First-principles data

At the ωB97M-V//r2SCAN+rVV10 level, the reaction HfCp(NMe2)3 → Hf(C5H5)(NMe2)2* + NMe2* (HfCp(NMe2)3 = (cyclopentadienyl)tris(dimethylamido)hafnium) on clean a-HfO$_{2}$ surface (1.19 nm² cell) (remark: r2SCAN+rVV10 missed its lab check on barriers; crowded by its periodic images; one patch of a glass that a learned potential made) shows an energy barrier with respect to the adsorbed state of 0.24 eV.
At the transition-state theory on rev-vdW-DF2//r2SCAN+rVV10 level, the reaction Si2Cl6 → SiCl3* + SiCl3* at a full inhibitor layer of butanethiol (bound by BuSH → C4H9S* + ½ H2; 5.6 per nm²) on bare TiN(100) (1.78 nm² cell, gas at 10 Pa) (remark: not checked against measurements; from a constrained structure, not a true saddle; the final products' energy is unknown; the inhibitors move aside, over an unknown barrier; the reference layer relaxed to a lower form; with estimated vibrations) shows a log10 of the site-normalized net reaction rate in s⁻¹ at 250 °C, with competing channels neglected of -59.1, a log10 of the site-normalized net reaction rate in s⁻¹ at 400 °C, with competing channels neglected of -46.3 and a log10 of the site-normalized net reaction rate in s⁻¹ at 550 °C, with competing channels neglected of -38.0.
At the optB88-vdW//r2SCAN+rVV10 level, the reaction O-H* + Mo(PhEt)2 → O-Mo(PhEt)(PhEt·H)* (Mo(PhEt)2 = bis(ethylbenzene)molybdenum) on (101)-oriented α-cristobalite SiO$_{2}$ with single ≡Si–OH groups at a surface concentration of 4.9 nm⁻² (1.63 nm² cell) (remark: r2SCAN+rVV10 missed its lab check on barriers; a lower path may exist) shows an energy barrier with respect to the adsorbed state of 1.36 eV and a TS energy relative to separated reactants of 0.15 eV.
At the rev-vdW-DF2//r2SCAN+rVV10 level, HfCl4 adsorbed on a full inhibitor layer of butanethiol (bound by BuSH → C4H9S* + ½ H2; 6.1 per nm²), less one molecule per cell, on W(110) (clean surface) (1.48 nm² cell) (remark: not checked against measurements; the reference layer relaxed to a lower form) shows an adsorption energy for molecular (undissociated) adsorption, negative if favourable of -0.37 eV.
According to rev-vdW-DF2//r2SCAN+rVV10, the reaction RuO4 → RuO4* (between the inhibitors) at a full inhibitor layer of 1-hexyne (bound by BuCCH → C6H9* + ½ H2; 6.3 per nm²), less one molecule per cell, on Ru(0001) (clean surface) (1.57 nm² cell) (remark: not checked against measurements; the top may be a constrained point on the way into the layer) has a TS energy relative to separated reactants of -0.36 eV.
According to transition-state theory on r2SCAN+rVV10, tricarbonyl(1,3-cyclohexadiene)ruthenium adsorbed on a full inhibitor layer of 3-hexyne (bound by hexyne → C6H9* + ½ H2; 2.7 per nm²), less one molecule per cell, on Cu(111) (clean surface) (1.48 nm² cell, gas at 10 Pa) (remark: not checked against measurements; the inhibitors move aside, over an unknown barrier; with estimated vibrations) has a log10(θ) at adsorption-desorption equilibrium for the intact molecule, 250 °C, reactions ignored of -6.7.